RPBE gives a Si dangling bond back-bonded to three C atoms near the interface of SiO2 on the polar (0001) and (000-1) faces of 4H-SiC (0.8 Å into the 4H-SiC from interface 1, the Si face, (0001), of 4H-SiC against SiO2, total charge 0, reaction: Si• + NH3 → Si-NH2 + H) (remark: one path at one site in one model; an end point may not be fully relaxed; the path dips below its start; not checked against measurements) a ΔE_rxn of 1.93 eV. r2SCAN meta-GGA gives O-vacancy defect near the interface of an amorphous HfO2 film on amorphous InGaZn4O7 (5.5 Å into the amorphous HfO2 from interface 2, total charge +2, reaction: H in the O vacancy + H on a nearby anion → the vacancy + H2) (remark: one path at one site in one model; the H2 is bound to the site; the reactants have a lower arrangement; not checked against measurements) a ΔE_rxn of 1.28 eV. r2SCAN meta-GGA predicts that O vacancy near the amorphous SiO2/amorphous InGaZnO4 interface (model 2) (0.4 Å into the amorphous SiO2 from interface 1, total charge +2, reaction: H in the O vacancy + H on a nearby anion → the vacancy + H2) (remark: one path at one site in one model; the end is hardly a minimum; not checked against measurements) has a ΔE_rxn of 1.82 eV. r2SCAN+rVV10 gives a Si dangling bond (backed by three Si) near the interface of HfO2/SiO2 on Si(001) (0.6 Å into the Si from interface 4, the lower (001) face of Si against SiO2, total charge 0, reaction: Si• + H2 → Si-H + H) (remark: one path at one site in one model; the released atom ends up bonded, not free; an end point may not be fully relaxed; the path dips below its end; the same calculation in HSE06 missed its lab check) a ΔE_rxn of 0.33 eV.